DFT results

r2SCAN with a full core hole run on amorphous Ga-Zn oxide (Ga:Zn = 1:1), O atom (neighbours Ga at 1.83 Å (which has 4 O), Ga at 1.87 Å (4 O), Zn at 2.07 Å (4 O)), defect-free, quenched sample 6, 1 eV broadening, energy scale calibrated to ZnO's measured peak (remark: not checked against measurements; a learned potential made the glass) finished: peak cross-section of the O K-edge absorption (the only peak) = 1.40 Mb
r2SCAN with a full core hole run on amorphous 2:1:2 indium-gallium-zinc oxide, O atom (neighbours Ga at 1.89 Å (which has 5 O), Zn at 1.90 Å (4 O), Zn at 1.91 Å (5 O); 3.95 Å from the defect) at an O vacancy (charge 0; the missing O was bonded to 1 In and 3 Zn; nearest metals Zn at 1.5 Å, In at 1.9 Å, Zn at 2.3 Å, Zn at 2.5 Å and Zn at 3.7 Å), broadened by 1 eV, energy scale aligned to the experimental peak of ZnO (remark: not checked against measurements; a learned potential made the glass) finished: peak cross-section of the O K-edge absorption (1st of 4 peaks) = 0.93 Mb, peak cross-section of the O K-edge absorption (2nd of 4 peaks) = 0.97 Mb, peak cross-section of the O K-edge absorption (3rd of 4 peaks) = 0.69 Mb, peak cross-section of the O K-edge absorption (4th of 4 peaks) = 0.58 Mb
r2SCAN with half a core hole run on amorphous 1:4:1 indium-gallium-zinc oxide, O atom (neighbours Ga at 1.81 Å (which has 4 O), Ga at 1.89 Å (6 O), Zn at 2.05 Å (5 O)), non-defective cell, melt-quench realization 8, spectrum broadened by 1 eV, photon energies calibrated using the experimental ZnO peak (remark: not checked against measurements; a learned potential made the glass) finished: peak cross-section of the O K-edge absorption (1st of 3 peaks) = 1.22 Mb, peak cross-section of the O K-edge absorption (2nd of 3 peaks) = 0.84 Mb, peak cross-section of the O K-edge absorption (3rd of 3 peaks) = 0.64 Mb
r2SCAN with half a core hole run on amorphous In-Ga-O with In:Ga = 1:5, O atom (neighbours Ga at 1.90 Å (which has 4 O), Ga at 1.98 Å (4 O), Ga at 2.01 Å (4 O); 1.87 Å from the defect) at an O vacancy (charge +2; the missing O was bonded to 3 Ga; nearest metals Ga at 1.8 Å, Ga at 1.9 Å, Ga at 3.3 Å, Ga at 3.5 Å and Ga at 3.6 Å), broadened by 1 eV, energy scale aligned to the experimental peak of ZnO (remark: not checked against measurements; a learned potential made the glass; includes a lasting rearrangement of the glass) finished: peak cross-section of the O K-edge absorption (1st of 4 peaks) = 1.92 Mb, peak cross-section of the O K-edge absorption (2nd of 4 peaks) = 0.68 Mb, peak cross-section of the O K-edge absorption (3rd of 4 peaks) = 0.66 Mb, peak cross-section of the O K-edge absorption (4th of 4 peaks) = 0.72 Mb
LAK with a full core hole on r2SCAN geometries run on melt-quenched amorphous InGaZnO4 (quench rate 3 K/ps), O atom (neighbours In at 2.03 Å (which has 5 O), In at 2.13 Å (5 O), In at 2.20 Å (6 O); 2.76 Å from the defect) at an O vacancy (charge +2; the missing O was bonded to 1 In and 1 Ga; nearest metals In at 2.3 Å, Zn at 2.9 Å, Ga at 3.1 Å, In at 3.2 Å and In at 3.3 Å), broadened by 1 eV, energy scale aligned to the experimental peak of ZnO (remark: not checked against measurements; a learned potential made the glass; includes a lasting rearrangement of the glass) finished: peak cross-section of the O K-edge absorption (1st of 5 peaks) = 0.37 Mb, peak cross-section of the O K-edge absorption (2nd of 5 peaks) = 0.79 Mb, peak cross-section of the O K-edge absorption (3rd of 5 peaks) = 0.69 Mb, peak cross-section of the O K-edge absorption (4th of 5 peaks) = 0.69 Mb, peak cross-section of the O K-edge absorption (5th of 5 peaks) = 0.40 Mb
LAK with a full core hole on r2SCAN geometries run on amorphous Ga-Zn-O with Ga:Zn = 5:1, O atom (neighbours Ga at 1.89 Å (which has 5 O), Ga at 1.96 Å (6 O), Ga at 1.98 Å (5 O), Ga at 2.04 Å (5 O)), non-defective cell, melt-quench realization 8, spectrum broadened by 1 eV, photon energies calibrated using the experimental ZnO peak (remark: not checked against measurements; a learned potential made the glass) finished: peak cross-section of the O K-edge absorption (1st of 2 peaks) = 1.57 Mb, peak cross-section of the O K-edge absorption (2nd of 2 peaks) = 0.83 Mb
r2SCAN with a full core hole run on amorphous Ga-Zn-O with Ga:Zn = 1:5, O atom (neighbours Ga at 1.81 Å (which has 4 O), Zn at 1.93 Å (4 O), Zn at 1.96 Å (4 O)), non-defective cell, melt-quench realization 4, spectrum broadened by 1 eV, photon energies calibrated using the experimental ZnO peak (remark: not checked against measurements; a learned potential made the glass) finished: peak cross-section of the O K-edge absorption (1st of 3 peaks) = 0.97 Mb, peak cross-section of the O K-edge absorption (2nd of 3 peaks) = 0.93 Mb, peak cross-section of the O K-edge absorption (3rd of 3 peaks) = 0.45 Mb
r2SCAN with half a core hole run on amorphous In-Ga oxide (In:Ga = 1:1), O atom (neighbours In at 2.09 Å (which has 5 O), In at 2.10 Å (6 O), In at 2.16 Å (5 O)), defect-free, quenched sample 5, 1 eV broadening, energy scale calibrated to ZnO's measured peak (remark: not checked against measurements; a learned potential made the glass) finished: peak cross-section of the O K-edge absorption (1st of 4 peaks) = 1.05 Mb, peak cross-section of the O K-edge absorption (2nd of 4 peaks) = 0.70 Mb, peak cross-section of the O K-edge absorption (3rd of 4 peaks) = 0.80 Mb, peak cross-section of the O K-edge absorption (4th of 4 peaks) = 0.47 Mb
LAK with a full core hole on r2SCAN geometries run on amorphous In-Zn oxide (In:Zn = 1:1), O atom (neighbours Zn at 2.03 Å (which has 4 O), In at 2.18 Å (4 O), In at 2.42 Å (5 O), In at 2.42 Å (6 O); 2.07 Å from the defect) at an O vacancy (charge +2; the missing O was bonded to 1 In and 2 Zn; nearest metals Zn at 2.0 Å, Zn at 2.1 Å, In at 2.2 Å, Zn at 3.4 Å and Zn at 3.6 Å), 1 eV broadening, energy scale calibrated to ZnO's measured peak (remark: not checked against measurements; a learned potential made the glass) finished: peak cross-section of the O K-edge absorption (1st of 2 peaks) = 0.88 Mb, peak cross-section of the O K-edge absorption (2nd of 2 peaks) = 0.64 Mb
r2SCAN with half a core hole run on amorphous In-Zn oxide (In:Zn = 1:3), O atom (neighbours Zn at 1.90 Å (which has 4 O), In at 2.10 Å (5 O), In at 2.12 Å (6 O)), defect-free, quenched sample 5, 1 eV broadening, energy scale calibrated to ZnO's measured peak (remark: not checked against measurements; a learned potential made the glass) finished: peak cross-section of the O K-edge absorption (1st of 3 peaks) = 0.92 Mb, peak cross-section of the O K-edge absorption (2nd of 3 peaks) = 0.98 Mb, peak cross-section of the O K-edge absorption (3rd of 3 peaks) = 0.59 Mb
LAK with a full core hole on r2SCAN geometries run on amorphous 5:1:6 indium-gallium-zinc oxide, O atom (neighbours Zn at 1.94 Å (which has 4 O), Zn at 2.08 Å (5 O), In at 2.12 Å (6 O)), non-defective cell, melt-quench realization 7, spectrum broadened by 1 eV, photon energies calibrated using the experimental ZnO peak (remark: not checked against measurements; a learned potential made the glass) finished: peak cross-section of the O K-edge absorption (1st of 4 peaks) = 1.20 Mb, peak cross-section of the O K-edge absorption (2nd of 4 peaks) = 0.66 Mb, peak cross-section of the O K-edge absorption (3rd of 4 peaks) = 0.60 Mb, peak cross-section of the O K-edge absorption (4th of 4 peaks) = 0.40 Mb
r2SCAN with half a core hole run on amorphous In-Ga-Zn oxide (In:Ga:Zn = 2:1:3), O atom (neighbours Zn at 2.00 Å (which has 4 O), Zn at 2.02 Å (4 O), Zn at 2.07 Å (4 O), In at 2.12 Å (4 O); 2.32 Å from the defect) at an O vacancy (charge +2; the missing O was bonded to 2 In and 1 Zn; nearest metals Zn at 2.1 Å, In at 2.4 Å, In at 2.8 Å, Zn at 3.1 Å and Zn at 3.1 Å), 1 eV broadening, energy scale calibrated to ZnO's measured peak (remark: not checked against measurements; a learned potential made the glass; includes a lasting rearrangement of the glass) finished: peak cross-section of the O K-edge absorption (1st of 2 peaks) = 1.19 Mb, peak cross-section of the O K-edge absorption (2nd of 2 peaks) = 1.24 Mb
r2SCAN with a full core hole run on amorphous 2:3:1 indium-gallium-zinc oxide, mean spectrum of 8 random O atoms, non-defective cell, melt-quench realization 3, spectrum broadened by 1 eV, photon energies calibrated using the experimental ZnO peak (remark: not checked against measurements; a learned potential made the glass) finished: peak cross-section of the O K-edge absorption (1st of 2 peaks) = 0.84 Mb, peak cross-section of the O K-edge absorption (2nd of 2 peaks) = 0.86 Mb
r2SCAN with a full core hole run on amorphous In-Zn-O with In:Zn = 1:5, O atom (neighbours Zn at 1.91 Å (which has 4 O), Zn at 1.92 Å (4 O), Zn at 2.10 Å (5 O), In at 2.18 Å (6 O)), non-defective cell, melt-quench realization 4, spectrum broadened by 1 eV, photon energies calibrated using the experimental ZnO peak (remark: not checked against measurements; a learned potential made the glass) finished: peak cross-section of the O K-edge absorption (1st of 3 peaks) = 1.11 Mb, peak cross-section of the O K-edge absorption (2nd of 3 peaks) = 0.54 Mb, peak cross-section of the O K-edge absorption (3rd of 3 peaks) = 0.49 Mb
r2SCAN with a full core hole run on amorphous In-Ga-O with In:Ga = 1:2, O atom (neighbours Ga at 1.82 Å (which has 3 O), Ga at 1.89 Å (5 O), In at 2.10 Å (6 O); 2.7 Å from the defect) at an O vacancy (charge 0; the missing O was bonded to 3 Ga; nearest metals Ga at 1.4 Å, Ga at 1.6 Å, Ga at 2.3 Å, In at 3.2 Å and In at 3.7 Å), broadened by 1 eV, energy scale aligned to the experimental peak of ZnO (remark: not checked against measurements; a learned potential made the glass; includes a lasting rearrangement of the glass) finished: peak cross-section of the O K-edge absorption (1st of 4 peaks) = 0.69 Mb, peak cross-section of the O K-edge absorption (2nd of 4 peaks) = 0.82 Mb, peak cross-section of the O K-edge absorption (3rd of 4 peaks) = 1.07 Mb, peak cross-section of the O K-edge absorption (4th of 4 peaks) = 0.49 Mb
r2SCAN with a full core hole run on amorphous In-Zn oxide (In:Zn = 1:2), O atom (neighbours Zn at 1.98 Å (which has 4 O), Zn at 2.03 Å (4 O), In at 2.20 Å (5 O), In at 2.24 Å (6 O)), defect-free, quenched sample 6, 1 eV broadening, energy scale calibrated to ZnO's measured peak (remark: not checked against measurements; a learned potential made the glass) finished: peak cross-section of the O K-edge absorption (1st of 2 peaks) = 1.17 Mb, peak cross-section of the O K-edge absorption (2nd of 2 peaks) = 0.39 Mb
LAK with a full core hole on r2SCAN geometries run on amorphous Ga-Zn-O with Ga:Zn = 1:2, O atom (of a hydroxyl; neighbours Zn at 1.93 Å (which has 4 O), Zn at 2.01 Å (4 O); H at 0.970 Å; 0.97 Å from the defect) at interstitial H (charge +1; as a hydroxyl; nearest metals Zn at 2.5 Å, Zn at 2.7 Å, Zn at 2.8 Å, Ga at 2.8 Å and Ga at 3.1 Å), broadened by 1 eV, energy scale aligned to the experimental peak of ZnO (remark: not checked against measurements; a learned potential made the glass; includes a lasting rearrangement of the glass) finished: peak cross-section of the O K-edge absorption (1st of 2 peaks) = 1.24 Mb, peak cross-section of the O K-edge absorption (2nd of 2 peaks) = 0.40 Mb
LAK with a full core hole on r2SCAN geometries run on amorphous In-Ga oxide (In:Ga = 2:1), O atom (neighbours Ga at 1.98 Å (which has 5 O), In at 2.11 Å (6 O), In at 2.16 Å (6 O), In at 2.19 Å (6 O)), defect-free, quenched sample 5, 1 eV broadening, energy scale calibrated to ZnO's measured peak (remark: not checked against measurements; a learned potential made the glass) finished: peak cross-section of the O K-edge absorption (1st of 3 peaks) = 1.26 Mb, peak cross-section of the O K-edge absorption (2nd of 3 peaks) = 0.76 Mb, peak cross-section of the O K-edge absorption (3rd of 3 peaks) = 0.71 Mb
r2SCAN with half a core hole run on amorphous 3:2:1 indium-gallium-zinc oxide, O atom (neighbours In at 2.03 Å (which has 5 O), In at 2.07 Å (6 O), In at 2.09 Å (5 O)), non-defective cell, melt-quench realization 1, spectrum broadened by 1 eV, photon energies calibrated using the experimental ZnO peak (remark: not checked against measurements; a learned potential made the glass) finished: peak cross-section of the O K-edge absorption (1st of 3 peaks) = 0.87 Mb, peak cross-section of the O K-edge absorption (2nd of 3 peaks) = 0.79 Mb, peak cross-section of the O K-edge absorption (3rd of 3 peaks) = 0.83 Mb
r2SCAN with a full core hole run on amorphous 3:1:1 indium-gallium-zinc oxide, O atom (neighbours Zn at 1.98 Å (which has 5 O), Zn at 2.08 Å (6 O), In at 2.14 Å (5 O), In at 2.18 Å (5 O)), non-defective cell, melt-quench realization 8, spectrum broadened by 1 eV, photon energies calibrated using the experimental ZnO peak (remark: not checked against measurements; a learned potential made the glass) finished: peak cross-section of the O K-edge absorption (1st of 4 peaks) = 0.81 Mb, peak cross-section of the O K-edge absorption (2nd of 4 peaks) = 0.88 Mb, peak cross-section of the O K-edge absorption (3rd of 4 peaks) = 0.57 Mb, peak cross-section of the O K-edge absorption (4th of 4 peaks) = 0.34 Mb
r2SCAN with half a core hole run on am-In2O3, O atom (neighbours In at 2.13 Å (which has 6 O), In at 2.19 Å (6 O), In at 2.25 Å (6 O), In at 2.28 Å (6 O)), non-defective cell, melt-quench realization 7, spectrum broadened by 1 eV, photon energies calibrated using the experimental ZnO peak (remark: not checked against measurements; a learned potential made the glass) finished: peak cross-section of the O K-edge absorption (1st of 2 peaks) = 0.98 Mb, peak cross-section of the O K-edge absorption (2nd of 2 peaks) = 1.29 Mb
LAK with a full core hole on r2SCAN geometries run on amorphous 1:3:2 indium-gallium-zinc oxide, O atom (neighbours Ga at 1.93 Å (which has 4 O), Zn at 2.01 Å (4 O), In at 2.18 Å (6 O), In at 2.20 Å (6 O)), non-defective cell, melt-quench realization 8, spectrum broadened by 1 eV, photon energies calibrated using the experimental ZnO peak (remark: not checked against measurements; a learned potential made the glass) finished: peak cross-section of the O K-edge absorption (1st of 2 peaks) = 0.98 Mb, peak cross-section of the O K-edge absorption (2nd of 2 peaks) = 1.08 Mb
r2SCAN with a full core hole run on amorphous In-Zn-O with In:Zn = 5:1, O atom (of a hydroxyl; neighbours In at 2.22 Å (which has 5 O), In at 2.26 Å (5 O), In at 2.27 Å (6 O); H at 1.002 Å; 1.0 Å from the defect) at interstitial H (charge +1; as a hydroxyl; nearest metals In at 2.5 Å, In at 2.6 Å, In at 2.7 Å, In at 2.8 Å and Zn at 2.9 Å), broadened by 1 eV, energy scale aligned to the experimental peak of ZnO (remark: not checked against measurements; a learned potential made the glass) finished: peak cross-section of the O K-edge absorption (1st of 3 peaks) = 0.69 Mb, peak cross-section of the O K-edge absorption (2nd of 3 peaks) = 1.19 Mb, peak cross-section of the O K-edge absorption (3rd of 3 peaks) = 0.35 Mb
r2SCAN with half a core hole run on amorphous 10:1:1 indium-gallium-zinc oxide, O atom (neighbours In at 2.07 Å (which has 5 O), In at 2.07 Å (5 O), In at 2.15 Å (6 O)), lower-energy rearrangement of defect-free quenched sample 6, with a broadening of 1 eV, photon energies calibrated to the peak measured for ZnO (remark: not checked against measurements; a learned potential made the glass) finished: peak cross-section of the O K-edge absorption (1st of 3 peaks) = 1.09 Mb, peak cross-section of the O K-edge absorption (2nd of 3 peaks) = 0.72 Mb, peak cross-section of the O K-edge absorption (3rd of 3 peaks) = 0.84 Mb
r2SCAN with a full core hole run on amorphous 2:1:1 indium-gallium-zinc oxide, O atom (neighbours In at 2.07 Å (which has 5 O), In at 2.23 Å (6 O), In at 2.27 Å (6 O), In at 2.39 Å (5 O); 2.26 Å from the defect) at an O vacancy (charge +2; the missing O was bonded to 3 In and 1 Ga; nearest metals In at 2.2 Å, In at 2.3 Å, Ga at 2.4 Å, In at 2.5 Å and In at 3.3 Å), broadened by 1 eV, energy scale aligned to the experimental peak of ZnO (remark: not checked against measurements; a learned potential made the glass) finished: peak cross-section of the O K-edge absorption (1st of 2 peaks) = 1.23 Mb, peak cross-section of the O K-edge absorption (2nd of 2 peaks) = 0.69 Mb
LAK with a full core hole on r2SCAN geometries run on amorphous 1:1:2 indium-gallium-zinc oxide, mean spectrum of 8 random O atoms, non-defective cell, melt-quench realization 8, spectrum broadened by 1 eV, photon energies calibrated using the experimental ZnO peak (remark: not checked against measurements; a learned potential made the glass) finished: peak cross-section of the O K-edge absorption (1st of 2 peaks) = 0.83 Mb, peak cross-section of the O K-edge absorption (2nd of 2 peaks) = 0.75 Mb
r2SCAN with a full core hole run on amorphous 1:2:1 indium-gallium-zinc oxide, O atom (neighbours Ga at 1.92 Å (which has 5 O), Zn at 1.96 Å (4 O), Zn at 2.08 Å (4 O), In at 2.11 Å (6 O)), lower-energy rearrangement of defect-free quenched sample 8, with a broadening of 1 eV, photon energies calibrated to the peak measured for ZnO (remark: not checked against measurements; a learned potential made the glass) finished: peak cross-section of the O K-edge absorption (1st of 2 peaks) = 1.28 Mb, peak cross-section of the O K-edge absorption (2nd of 2 peaks) = 0.80 Mb
r2SCAN with a full core hole run on amorphous In-Ga oxide (In:Ga = 3:1), O atom (neighbours Ga at 1.98 Å (which has 4 O), In at 2.15 Å (5 O), In at 2.22 Å (5 O), In at 2.27 Å (5 O); 2.7 Å from the defect) at an O vacancy (charge 0; the missing O was bonded to 4 In; nearest metals In at 1.5 Å, In at 2.2 Å, In at 2.2 Å, In at 2.5 Å and In at 3.7 Å), 1 eV broadening, energy scale calibrated to ZnO's measured peak (remark: not checked against measurements; a learned potential made the glass) finished: peak cross-section of the O K-edge absorption (1st of 2 peaks) = 0.83 Mb, peak cross-section of the O K-edge absorption (2nd of 2 peaks) = 0.89 Mb
r2SCAN with a full core hole run on amorphous Ga-Zn-O with Ga:Zn = 2:1, O atom (of a hydroxyl; neighbours Ga at 1.89 Å (which has 4 O), Ga at 2.14 Å (5 O); H at 0.979 Å; 0.98 Å from the defect) at interstitial H (charge +1; as a hydroxyl; nearest metals Ga at 2.3 Å, Ga at 2.6 Å, Ga at 2.7 Å, Ga at 3.1 Å and Ga at 3.3 Å), broadened by 1 eV, energy scale aligned to the experimental peak of ZnO (remark: not checked against measurements; a learned potential made the glass; includes a lasting rearrangement of the glass) finished: peak cross-section of the O K-edge absorption (the only peak) = 1.63 Mb
r2SCAN with half a core hole run on amorphous In-Zn-O with In:Zn = 2:1, O atom (neighbours In at 2.08 Å (which has 5 O), In at 2.15 Å (6 O), In at 2.19 Å (6 O), In at 2.23 Å (6 O)), non-defective cell, melt-quench realization 4, spectrum broadened by 1 eV, photon energies calibrated using the experimental ZnO peak (remark: not checked against measurements; a learned potential made the glass) finished: peak cross-section of the O K-edge absorption (1st of 2 peaks) = 1.22 Mb, peak cross-section of the O K-edge absorption (2nd of 2 peaks) = 0.88 Mb